Simulation summary

amorphous SiO2 with 4.1 OH groups/nm², adsorbed product of the step O-H* + (O)2Zr(NMe2)2* → (O)3Zr(NMe2)* + HNMe2 (earlier: Zr(NMe2)4 binds at O-H and loses NMe2 as HNMe2, then the grafted group loses NMe2 as HNMe2 to another O-H), adsorption density 0.69 nm⁻² | r2SCAN on r2SCAN+rVV10 geometries (remark: one small patch, and a learned potential made the glass; the surface is metastable, as it has a lower form; the product may have lower forms) | change in the vacuum energy level from the adsorbate-free to the adsorbate-covered surface: -0.52 eV